monoclinic FeTa2S6 (Cm) was studied in HSE06 + SOC, where its Seebeck coefficient S (undoped, DOS scattering, 900 K) equals 163 μV/K.

Within r2SCAN + SOC, trigonal WMo3Se4S4 (P3m1) (remark: The undoped crystal's own electrons and holes change the coefficient by 10 μV/K or more up to 10¹⁸ per cm³ at 600 K and up to 10¹⁹ at 900 K, and the second set's often at heavier doping and lower temperature too. Those values hang on the gap, and on giving electrons and holes the same relaxation time. r2SCAN usually makes a gap too narrow. HSE06 gives these bands a gap of 0.90 eV) is found to have a Seebeck coefficient S (undoped, DOS scattering, 300 K) of -102 μV/K.

orthorhombic LaI3 (Cmcm) was studied in r2SCAN + SOC, where its Seebeck coefficient S (undoped, DOS scattering, 900 K) equals 948 μV/K.

Within HSE06 + SOC, rhombohedral InSbTe2 (R3m) is found to have a Seebeck coefficient S (undoped, DOS scattering, 900 K) of 1 μV/K.

Within HSE06 + SOC, orthorhombic Bi2O2S (Pnnm) is found to have a Seebeck coefficient S (undoped, DOS scattering, 600 K) of -1034 μV/K.

Ba2Sr2Bi2S (I4/mmm) was studied in HSE06 + SOC, where its Seebeck coefficient S (undoped, DOS scattering, 600 K) equals -345 μV/K and its Seebeck coefficient S (undoped, DOS scattering, 900 K) equals -228 μV/K.

Within HSE06 + SOC, Ru2TiGe (Fm-3m) is found to have a Seebeck coefficient S (undoped, DOS scattering, 600 K) of 578 μV/K and a Seebeck coefficient S (undoped, DOS scattering, 900 K) of 409 μV/K.

Within r2SCAN + SOC, hexagonal LaSeF (P6_3/mmc) is found to have a Seebeck coefficient S (undoped, DOS scattering, 900 K) of -971 μV/K.

Ag4(SO4)Te (P213) was studied in HSE06 + SOC, where its Seebeck coefficient S (undoped, DOS scattering, 900 K) equals -926 μV/K.

trigonal Sr2CaTe3 (P-3m1) was studied in HSE06 + SOC, where its Seebeck coefficient S (undoped, DOS scattering, 900 K) equals -188 μV/K.

Within r2SCAN + SOC, rhombohedral BiScSe3 (R3m) (remark: The undoped crystal's own electrons and holes change the coefficient by 10 μV/K or more up to 10¹⁸ per cm³ at 600 K and up to 10¹⁹ at 900 K, and the second set's often at heavier doping and lower temperature too. Those values hang on the gap, and on giving electrons and holes the same relaxation time. r2SCAN usually makes a gap too narrow. HSE06 gives these bands a gap of 0.65 eV) is found to have a Seebeck coefficient S (undoped, DOS scattering, 900 K) of 21 μV/K.

Within HSE06 + SOC, Ca3Pb (Pm-3m) is found to have a Seebeck coefficient S (undoped, DOS scattering, 300 K) of -50 μV/K, a Seebeck coefficient S (undoped, DOS scattering, 600 K) of -81 μV/K and a Seebeck coefficient S (undoped, DOS scattering, 900 K) of -86 μV/K.